| crystal | case | method | remark | result |
|---|---|---|---|---|
| clean Ge(001)-(2×1) under −3.0% biaxial strain | neutral Bi atom on Ge's site, surface cell area 1.20 nm² | r2SCAN+rVV10 | includes a rearrangement of the surface | mean length of the Bi atom's bonds to the host (in the top atomic layer) 2.78 Å; mean length of the Bi atom's bonds to the host (in the third atomic layer (under a dimer row)) 2.89 Å |
| clean Si(001)-(2×1) under −1.5% biaxial strain | neutral Bi atom on Si's site, surface cell area 2.29 nm² | r2SCAN+rVV10 | the reference's carrier lies at the surface, so it depends on that one's depth | mean length of the Bi atom's bonds to the host (in the top atomic layer) 2.71 Å; mean length of the Bi atom's bonds to the host (in the second atomic layer) 2.68 Å; mean length of the Bi atom's bonds to the host (in the third atomic layer (between the dimer rows)) 2.65 Å; mean length of the Bi atom's bonds to the host (in the third atomic layer (under a dimer row)) 2.83 Å; mean length of the Bi atom's bonds to the host (in the fourth atomic layer (between the dimer rows)) 2.64 Å; mean length of the Bi atom's bonds to the host (in the fourth atomic layer (under a dimer row)) 2.62 Å |